Relaxed structures from a DFT study of the reaction C3H9OSi* + H* → C3H10OSi at a full inhibitor layer of (dimethylamino)trimethylsilane (bound by SiMe3(NMe2) + H* → SiC3H9* + C2H7N; 3.1 per nm²) on hydroxylated monoclinic HfO2(-111), with 2.3 terminal OH and 2.3 bridging OH per nm²

They can include metastable forms and reference structures, such as a clean host or a free molecule. Learned potentials proposed many of the starting structures, and made any amorphous part.

A slab (C12H44Hf36O78Si4), relaxed in r2SCAN+rVV10 with the first 45 atoms held:
174
Lattice="11.8704 0 0 -4.9449 11.0328 0 0 0 30" pbc="T T F"
H 5.751 0.775 6.004
H 0.148 4.439 6
H 6.411 8.122 6.001
O 6.536 0.742 6.556
O 0.933 4.409 6.553
O 7.196 8.091 6.554
H 7.313 2.317 6.789
H 1.708 5.995 6.787
H -3.897 9.674 6.787
O 7.827 3.063 7.194
O 2.221 6.74 7.193
O -3.384 10.418 7.194
O 10.59 0.437 7.717
O 4.985 4.115 7.717
O -0.62 7.793 7.717
O 4.18 0.523 7.891
O -1.425 4.201 7.891
O 4.84 7.878 7.891
O 1.743 1.992 8.309
Hf 9.5 2.307 8.263
O 8.008 5.67 8.308
Hf 3.895 5.984 8.263
O 2.403 9.348 8.307
Hf -1.71 9.662 8.263
Hf 6.26 0.164 8.485
O 8.253 0.694 8.528
Hf 3.756 2.563 8.468
Hf 0.655 3.841 8.484
O 2.648 4.372 8.528
Hf -1.849 6.241 8.467
Hf 6.92 7.519 8.484
O -2.957 8.05 8.527
Hf 4.416 9.918 8.467
Hf 0.508 0.409 8.787
Hf 6.774 4.087 8.787
Hf 1.168 7.764 8.787
O 5.817 2.115 9.188
O 0.213 5.793 9.187
O 6.478 9.47 9.187
O -0.555 2.245 9.378
O 5.71 5.923 9.378
O 0.105 9.6 9.378
O 8.502 3.201 9.729
O 2.897 6.879 9.728
O -2.708 10.556 9.728
O 3.705 2.783 10.432
O -1.905 6.468 10.44
O 4.369 10.139 10.432
O 6.617 0.151 10.785
O 1.011 3.832 10.787
O 7.286 7.504 10.789
O 0.204 0.297 10.945
O 6.474 3.982 10.942
O 0.862 7.657 10.94
Hf 5.491 1.975 11.292
Hf -0.123 5.663 11.298
Hf 6.163 9.329 11.293
Hf -0.264 2.283 11.543
Hf 6.004 5.965 11.54
O 4.219 0.411 11.591
O -1.387 4.09 11.584
O 4.881 7.767 11.572
Hf 0.39 9.639 11.551
O 9.637 1.675 11.703
O 4.032 5.361 11.701
Hf 2.907 7.174 11.743
O -1.58 9.031 11.7
Hf 8.514 3.493 11.75
Hf -2.7 10.835 11.755
Hf 8.362 0.116 11.984
Hf 2.754 3.806 11.985
Hf -2.854 7.479 12.026
O 1.784 1.792 12.337
O 2.433 9.153 12.335
O 8.043 5.472 12.359
O 7.236 1.951 12.501
O 1.629 5.637 12.505
O -3.976 9.302 12.519
O 4.538 2.979 12.843
O -1.076 6.649 12.871
O 5.191 10.29 12.858
O -0.244 2.614 13.56
O 6.05 6.338 13.562
O 0.404 9.95 13.577
O 8.823 3.525 13.914
O 3.228 7.216 13.9
O -2.373 10.882 13.935
O 2.419 3.675 14.087
O 3.086 11.024 14.086
O -3.182 7.356 14.154
Hf 1.501 1.694 14.461
Hf 7.752 5.361 14.497
Hf 2.15 9.044 14.469
O 5.617 1.386 14.798
Hf 7.61 1.933 14.803
Hf 4.505 3.216 14.796
O 0.014 5.072 14.837
Hf 2.017 5.634 14.808
Hf -1.103 6.887 14.84
Hf 5.173 10.57 14.807
O 0.234 0.142 14.853
O 6.518 3.764 14.921
O 0.918 7.467 14.918
Hf -3.576 9.338 14.908
Hf -1.252 3.47 15.043
Hf 5.016 7.165 15.027
O 6.323 8.76 14.956
Hf -0.585 10.827 15.073
O 9.71 1.547 15.333
O 4.1 5.244 15.285
O -1.476 8.896 15.352
O 3.922 9.013 15.531
O 3.266 1.687 15.552
O -2.36 5.309 15.567
O 0.474 2.695 16.088
O 6.63 6.214 16.119
O 1.144 10.035 16.102
H 1.002 3.385 16.522
H 1.637 10.764 16.523
O 7.421 1.578 16.784
O 1.89 5.409 16.8
O -3.6 9.565 16.887
H -0.313 7.596 17.264
H -1.162 6.004 17.395
H 3.794 0.553 17.504
H 9.459 3.657 17.459
H 10.639 2.332 17.705
H 5.647 3.645 17.673
H 4.216 4.716 17.669
Si 6.335 6.021 17.747
H 4.581 7.847 17.664
H 5.02 10.713 17.678
H -0.628 9.882 17.797
H 0.826 1.373 17.917
C -0.451 6.688 17.868
H 6.218 8.452 17.914
Si 8.339 1.528 18.136
C 9.729 2.796 18.087
C 5.214 4.565 18.086
H 3.433 10.067 18.098
C -1.263 10.699 18.146
Si 1.213 5.896 18.202
C 5.527 7.647 18.181
H 8.675 6.496 18.326
Si -3.067 10.197 18.294
C 4.15 10.859 18.328
H 2.397 8.06 18.411
H 8.285 4.803 18.648
C 7.907 5.821 18.701
C 0.897 0.678 18.755
H -0.92 7.019 18.798
H 0.448 3.619 18.886
H -0.117 0.419 19.065
H 9.958 3.208 19.073
C 2.227 7.199 19.063
H -0.872 11.01 19.12
H 5.115 4.409 19.165
H 5.293 7.729 19.245
C 1.037 4.422 19.332
H 4.505 10.694 19.349
H 3.195 6.819 19.392
H 1.374 1.2 19.59
H 6.382 1.216 19.629
C 7.264 1.861 19.628
H 2.023 4.011 19.568
H 6.919 2.896 19.655
H -2.518 8.166 19.67
C -3.193 9.019 19.741
H 7.735 6.053 19.755
H 1.692 7.559 19.947
H 7.664 8.636 19.872
H 0.557 4.699 20.275
H 7.819 1.674 20.551
H -2.932 9.573 20.648

A slab (C9H34Hf36O77Si3), relaxed in r2SCAN+rVV10 with the first 45 atoms held:
159
Lattice="11.8704 0 0 -4.9449 11.0328 0 0 0 30" pbc="T T F"
H 5.751 0.775 6.004
H 0.148 4.439 6
H 6.411 8.122 6.001
O 6.536 0.742 6.556
O 0.933 4.409 6.553
O 7.196 8.091 6.554
H 7.313 2.317 6.789
H 1.708 5.995 6.787
H -3.897 9.674 6.787
O 7.827 3.063 7.194
O 2.221 6.74 7.193
O -3.384 10.418 7.194
O 10.59 0.437 7.717
O 4.985 4.115 7.717
O -0.62 7.793 7.717
O 4.18 0.523 7.891
O -1.425 4.201 7.891
O 4.84 7.878 7.891
O 1.743 1.992 8.309
Hf 9.5 2.307 8.263
O 8.008 5.67 8.308
Hf 3.895 5.984 8.263
O 2.403 9.348 8.307
Hf -1.71 9.662 8.263
Hf 6.26 0.164 8.485
O 8.253 0.694 8.528
Hf 3.756 2.563 8.468
Hf 0.655 3.841 8.484
O 2.648 4.372 8.528
Hf -1.849 6.241 8.467
Hf 6.92 7.519 8.484
O -2.957 8.05 8.527
Hf 4.416 9.918 8.467
Hf 0.508 0.409 8.787
Hf 6.774 4.087 8.787
Hf 1.168 7.764 8.787
O 5.817 2.115 9.188
O 0.213 5.793 9.187
O 6.478 9.47 9.187
O -0.555 2.245 9.378
O 5.71 5.923 9.378
O 0.105 9.6 9.378
O 8.502 3.201 9.729
O 2.897 6.879 9.728
O -2.708 10.556 9.728
O 3.709 2.802 10.434
O -1.894 6.459 10.43
O 4.371 10.14 10.44
O 6.625 0.15 10.793
O 1.018 3.845 10.778
O 7.28 7.524 10.795
O 0.205 0.295 10.949
O 6.466 3.979 10.943
O 0.856 7.653 10.943
Hf 5.497 1.991 11.29
Hf -0.104 5.648 11.298
Hf 6.138 9.334 11.286
O 4.22 0.422 11.543
Hf -0.255 2.292 11.545
O -1.39 4.087 11.544
Hf 0.384 9.638 11.546
Hf 5.992 5.966 11.551
O 4.871 7.769 11.564
O 9.646 1.661 11.724
O 4.032 5.364 11.724
O -1.595 9.038 11.717
Hf -2.686 10.912 11.746
Hf 8.525 3.488 11.761
Hf 2.899 7.166 11.755
Hf 8.364 0.113 12.001
Hf 2.743 3.797 12.016
Hf -2.828 7.445 11.968
O 1.769 1.837 12.329
O 8.023 5.468 12.333
O 2.421 9.15 12.344
O 7.24 1.943 12.507
O 1.624 5.633 12.517
O -3.982 9.315 12.536
O 4.534 2.973 12.855
O -1.094 6.591 12.873
O 5.212 10.263 12.903
O -0.232 2.697 13.542
O 6.047 6.376 13.582
O 0.364 9.968 13.564
O 8.819 3.536 13.91
O 3.226 7.214 13.924
O -2.362 10.925 13.859
O 2.439 3.714 14.136
O -3.175 7.343 14.075
O 3.07 11.012 14.086
Hf 7.767 5.34 14.48
Hf 2.131 9.066 14.472
Hf 1.425 1.802 14.613
Hf -3.603 9.34 14.582
O 5.616 1.39 14.794
Hf 7.623 1.933 14.785
Hf 4.504 3.21 14.815
Hf -1.133 6.901 14.844
O 0.829 7.548 14.778
O 0.274 0.089 14.924
O 6.526 3.756 14.948
Hf 2.021 5.7 14.858
Hf 5.173 10.573 14.864
O 0.041 5.159 14.968
Hf -0.624 10.871 15.039
Hf -1.171 3.464 15.113
Hf 5.016 7.139 15.091
O 6.389 8.768 15.149
O 9.697 1.545 15.281
O 4.135 5.231 15.341
O -1.745 9 15.481
O 3.928 9.005 15.518
O 3.277 1.667 15.593
O -2.365 5.339 15.561
O 0.376 2.647 16.044
O 6.701 6.216 16.111
O 1.051 10.042 16.11
H 1.564 10.777 16.511
O 7.479 1.4 16.752
O 2.108 6.155 16.791
H -0.514 7.856 17.165
H -1.023 6.113 17.288
H 10.677 0.319 17.363
H 9.003 3.793 17.467
H 4.399 10.138 17.501
H 4.159 7.053 17.643
H 6.427 3.503 17.696
Si 6.457 6.01 17.735
H 10.507 2.882 17.804
H 4.8 4.208 17.785
C -0.484 6.938 17.765
C 9.786 0.012 17.927
Si 8.518 1.399 18.021
H 5.425 8.274 17.961
C 9.461 3.029 18.105
C 5.832 4.302 18.142
C 5.118 7.242 18.145
Si 1.292 6.502 18.162
H 2.248 8.781 18.285
H 8.824 5.794 18.446
H 8.304 7.476 18.432
H 0.955 4.133 18.738
C 7.992 6.457 18.678
H -1.048 7.171 18.672
H 5.192 10.769 18.926
C 1.964 8.026 19.023
H 9.486 3.454 19.112
H 5.815 4.147 19.224
H 4.882 7.167 19.21
C 1.348 5.004 19.27
H 7.041 0.141 19.547
C 7.521 1.124 19.576
H 2.377 4.774 19.559
H 1.174 8.459 19.644
H 6.736 1.873 19.691
H 2.822 7.837 19.667
H 7.811 6.41 19.755
H 0.766 5.141 20.185
H 8.154 1.155 20.466
